compound; space group; system; method; remark; result
single antimony adatom on suspended monolayer GaS without defects; -; where it lands, in a periodic sheet of 64 atoms; r2SCAN+rVV10; -; "ε_HOMO relative to E_vac on the atom's side -5.61 eV; LUMO level, with the atom-side vacuum level as zero -3.71 eV"
isolated Ir adatom on Ir(111) with 0.25 ML of Co substituted into the surface layer; -; -; DFT-PBEsol; "not checked against measurements; the added element's arrangement is assumed"; adatom migration barrier for hopping in the most favorable direction 0.506 eV
PH3 adsorbed on Si-terminated IrSi(011) (axes b < a < c); -; -; rev-vdW-DF2; this method missed its lab check; adsorption energy E_ads (negative = bound) -1.24 eV
amorphous SiO2 surface with an OH density of 4.1 nm⁻²; -; "reaction [C2H3O2]* + Hf(MeCp)2Me2 → Me* + [C2H3O2]Hf(MeCp)2Me (Hf(MeCp)2Me2 = dimethylbis(methylcyclopentadienyl)hafnium) at a full inhibitor layer of acetic acid (bound by AcOH + OH* → C2H3O2* + H2O; 3.4 per nm²), less one molecule per cell,, 1.45 nm² cell"; ωB97M-V//r2SCAN+rVV10; "not checked against measurements; one patch of a glass that a learned potential made; the slab has a lower form"; "reaction energy before product desorption, relative to the separated reactants -1.72 eV; reaction energy from the separated reactants to the separated products -0.63 eV"
Ga in place of one Si atom 4.6 Å below the Si-terminated NiSi2(111) surface; -; -; rev-vdW-DF2; this method missed its lab check on pure metals; substitution energy of Ga for Si (Ga referenced to gas-phase GaH3 minus 3/2 H2, Si to solid Si) -1.72 eV
wurtzite AlN with Ga on 8.33% of the cation sites; -; stress-free, one quasi-random Al44Ga4N48 cell, single domain; DFT-r2SCAN; the same calculation in r2SCAN+rVV10 missed its lab check; "piezoelectric strain coefficient d33 4.5 pm/V; piezoelectric strain coefficient d31 -1.9 pm/V; piezoelectric strain coefficient d15 -2.5 pm/V; clamped-film piezoelectric coefficient d33,f along c 3.53 pm/V"
Pt(001)/P4mm-PbTiO3(001)/Pt(001) junction in short circuit; -; 17 cation planes thick, ending in TiO2, fcc Pt strained to fit the film, abrupt single-domain model, with Zr in place of all the outermost cations at its top interface, polarized away from the top interface; TASK on r2SCAN+rVV10 geometries; not checked against measurements; internal electric field along the film normal (positive along the polarization) 0.1 MV/cm
gaseous TiCl2Br; -; name: bromodichlorotitanium; CCSD(T)//ωB97X-D3(BJ); "not checked against measurements; a large triples correction"; IP_ad 8.73 eV
the gas-phase dissociation CrO2I2⁺ (rearranged) → CrOI2 + O⁺; -; -; ωB97M-V//ωB97X-D3(BJ); "not checked against measurements; unsure, as CCSD(T) disagrees; the double hybrid and the other functionals disagree"; E_diss at 0 K 7.93 eV
hexagonal Au1 In1 La1; P-62m, #189; r2SCAN structure; DFT-PBEsol; -; "G/A (ballistic) across (0001) 0.378 ×10¹⁵ S/m²; G/A (ballistic) across (10-10) 0.201 ×10¹⁵ S/m²; G/A (ballistic) across (11-20) 0.200 ×10¹⁵ S/m²; G/A (ballistic) across (10-11) 0.348 ×10¹⁵ S/m²"
an isolated pair of neutral Se and Tl atoms; -; lowest electronic state found, the interaction energy over the bare nuclei's repulsion; scalar-relativistic r2SCAN; "not checked against measurements; lacks spin-orbit coupling, which matters here"; "interatomic screening function at 1.1 Å separation 0.00406; interatomic screening function at 1.2 Å separation 0.00281; interatomic screening function at 1.3 Å separation 0.00195; interatomic screening function at 1.4 Å separation 0.00134; interatomic screening function at 1.5 Å separation 0.000902; interatomic screening function at 1.6 Å separation 0.000584"
reaction Pt(CH2CHCH2)2(g) + SiH2I2(g) → PtSi(s) + 2 CH3CHCH2(g) + I2(g); -; -; CCSD(T) with measured sublimation enthalpies and rev-vdW-DF2's formation energy of the solid; -; ΔrH(298 K) -2.05 eV
reaction Cu(hfac)2* → Cu(CF3C(O)CC(CF3)O)(hfac)* + H* on Al-terminated θ-CuAl2(001) precovered with 15.9 Al per nm²; -; 1.83 nm² cell, hfac: hexafluoroacetylacetonate; harmonic transition-state theory on optB88-vdW//rev-vdW-DF2; "the same calculation in rev-vdW-DF2 missed its lab check on clean surfaces' barriers; it may split as it lands; only an estimate, as no saddle converged; may be too fast, as any rise to the separated fragments isn't counted"; "log10(k1/s⁻¹), forward step, T = 200 °C -10.9; log10(k1/s⁻¹), forward step, T = 300 °C -6.7; log10(k1/s⁻¹), forward step, T = 400 °C -3.6"
fifth intermediate in the aqueous cleavage of the Si-N bond of Si(NH2)3-NHSiH3 (a cluster model of silicon nitride) by water (helped by ethylenediamine); -; "3 further explicit waters, etchant at 1 mol/L, associative path; at this point: adduct"; ωB97M-V/SMD//B3LYP-D4; -; "Si(central)–N(leaving) Wiberg index 0.41; IAO charge on the central Si atom 1.70 e; partial charge on the leaving nitrogen from intrinsic atomic orbital analysis -0.95 e; Si–O Wiberg index for the newly created bond 0.86"
[InCl5(H2O)]²⁻(aq); -; octahedral, singlet; B3LYP-D4/C-PCM with no outer waters; -; "shortest In–Cl bond length 2.514 Å; maximum bond length r_max(In–Cl) 2.559 Å; distance between indium and the coordinated water oxygen 2.453 Å"
conversion of C6H6* and O* to OH* and cyclic CCHCHCHCHCH* on ruthenium (10-15); -; -; RPBE//rev-vdW-DF2; -; reaction barrier referenced to the separately adsorbed reactants 1.69 eV